Sc2SbO in Pmmn was studied in DFT-r2SCAN (remark: metallic, and in good metals electrons carry most of the heat), where its Pugh ratio (K/G) equals 3.12, its longitudinal sound velocity equals 5.30 km s⁻¹, its sound velocity vT (shear mode) equals 2.51 km s⁻¹, its average sound velocity equals 2.83 km s⁻¹, its Debye temp. equals 321 K and its minimum lattice thermal conductivity equals 0.84 W/m-K.